Task: estimate the MS-B86bl result for tetragonal ZrNb2N (P4/nmm, tetragonal).
Answer: density of states within about 0.2 eV of the Fermi level 0.691 states/eV per atom

Task: estimate the DFT-PBEsol result for In2CuAu (Amm2) (remark: without LO-TO splitting).
Answer: highest zone-center phonon frequency 150 cm-1

Task: estimate the PET-OMat-S (machine-learned potential) result for Sc2YGaN4 (C2/m).
Answer: shear modulus (Hill average) 103.0 GPa, Young's modulus (Hill average) 258.2 GPa, Poisson's ratio (Hill average) 0.253, longitudinal speed of sound in a polycrystal 7.699 km/s, transverse speed of sound in a polycrystal 4.427 km/s and elastic Debye temperature 638.9 K

Q: What does DFT-PBEsol give for orthorhombic BeZn2Te3 (Imm2, orthorhombic)?
A: The static dielectric constant is 11.

Q: What does vdW-DF3-opt2 give for orthorhombic lanthanum tribromide (Cmcm, orthorhombic)?
A: The formation energy is -2.3 eV/atom.
As measured, LaBr3 (P63/m) has a formation enthalpy of -208 kcal/mol (298 K).

Q: What does DFT-PBEsol give for monoclinic Mg4ZrSnO8 (P2/m, monoclinic)?
A: The volume is 11 Å³/atom.

Q: What does DFT-r2SCAN give for rhombohedral Ag2SnSb (R3m, rhombohedral)?
A: The volume is 24 Å³/atom.

Task: estimate the DFT-PBEsol result for monoclinic Cs2K3NaH4F2 (C2, monoclinic) (+1.5% biaxial strain in the (001) plane).
Answer: calculated smallest direct gap 3.140 eV

Task: estimate the HISS result for monoclinic LaHgHfAs3 (P2_1/m, monoclinic).
Answer: calculated band gap 0.0 eV

Q: What does WC give for tetragonal Hf3TiC2N2 (P4mm, tetragonal)?
A: The formation energy is -1.5 eV/atom.

Q: What does PET-OMAD-S+D3(BJ) (machine-learned potential) give for monoclinic ScSbSe3 (P2_1/m, monoclinic) (-1% uniaxial strain along [100]) (remark: without LO-TO splitting)?
A: The highest zone-center phonon frequency is 270 cm-1.

Task: estimate the PET-OMAD-S (machine-learned potential) result for NbAgCu4 (F-43m).
Answer: shear modulus (Hill average) 66.67 GPa, Young's modulus (Hill average) 175.3 GPa, elastic constant C11 222.8 GPa, elastic constant C12 124.6 GPa, elastic constant C44 81.78 GPa and Poisson's ratio (Hill average) 0.314